Task: estimate the LAK + Landauer transport result for S at the symmetric (11-21)[1-100] tilt GB in Ru (hcp) (replacing Ru, 2.39 solute atoms per nm²) (remark: the same calculation in r2SCAN missed its lab check on pure metals' clean boundaries; may not be converged).
Answer: excess specific resistance relative to the clean boundary 0.235 fΩ m², resistance–area product (RA) 0.633 fΩ m², mean probability of electron backscattering at the interface 49.8 % and Landauer conductance per unit cross-sectional area 0.7876 ×10¹⁵ S/m²

Q: What does rev-vdW-DF2 give for Al(CH3)ClI adsorbed on Al-terminated Al3Ta(110)?
A: The Al–Cl bond length in the adsorbate is 2.40 Å and the Al–I bond length in the adsorbate is 2.82 Å.

Q: What does r²SCAN give for an O atom (bonded to 4 In; 3.00 Å from the defect) at interstitial H (charge +1; as a hydroxyl; nearest metals In at 2.9 Å, In at 2.9 Å, In at 2.9 Å, In at 3.1 Å and In at 3.1 Å) in amorphous In2O3 (remark: such values missed their lab check; a learned potential made the glass)?
A: The nuclear quadrupole coupling constant C_Q of ¹⁷O is 3.09 MHz and the quadrupolar asymmetry parameter ηQ is 0.32.

Task: estimate the RPBE//r2SCAN+rVV10 result for the etch step (*Si)(*SiH)2SiF + H2O(g) → (*SiH)2SiF(OH) + *SiH (H2O breaking the Si-Si back bond) on Si(110), with one H on each top Si atom (1.25 nm² cell) (remark: not checked against measurements).
Answer: E_ads of the reactant (negative if bound) 0.00 eV and reaction energy from separated reactants to product -0.17 eV

Q: What does r2SCAN+rVV10 give for yttrium- and fluorine-doped HfO2 in the nonpolar Pbcn o-phase (3.12% of cation sites and 1.56% of anion sites, respectively) (unstressed, disorder represented by a single Hf31YO63F quasirandom cell) (remark: not checked against measurements)?
A: The shortest lattice parameter of the pseudocubic cell is 4.916 Å, the pseudocubic lattice parameter bpc, with apc ≤ bpc ≤ cpc is 5.213 Å and the pseudocubic long-axis length is 5.714 Å.

Q: What does r2SCAN on r2SCAN+rVV10 geometries give for an isolated slab with 6 metal-atom layers built from bulk P42/nmc ZrO2 in the (101) orientation (indexed on a 3.6 × 3.6 × 5.2 Å cell, 1×2 cell, bare, doped with 2 Y for Zr and 1 O vacancy per 91 Å² cell, dopants in the second cation layer) (remark: the same calculation in r2SCAN+rVV10 missed its lab check)?
A: The yttrium segregation energy with respect to the slab center (negative values favor segregation) is -0.582 eV per Y.

Q: What does r²SCAN give for Ni on Mo's site at the top of the slip by 1/2[1-11] on (110) in Mo (Im-3m)?
A: The net atomic charge of Ni from Bader analysis, site nearest the fault plane is -0.53 e, the nearest-neighbour distance of Ni at the site closest to the fault plane is 2.604 Å, the QTAIM charge of Ni at a site remote from the fault is -0.45 e, the Ni nearest-neighbour distance far from the fault plane is 2.734 Å and the defect relaxation volume away from the fault, in the bulk-like region is -4.1 Å^3.

Q: What does r2SCAN+rVV10 give for one Ne atom in HfO2 glass (at the saddle point of the hop through one cell's limiting aperture, a ring window of 5 Hf and 5 O atoms, centered 0.82 Å from the closest atom of the undeformed glass, nearest contact Ne–O 2.18 Å) (remark: a learned potential made the glass; bonds of the glass change)?
A: The net charge on the Ne atom by Bader partitioning is -0.04 e, the displacement of the most displaced atom of the amorphous host is 1.75 Å and the E_strain (glass) is 1.29 eV.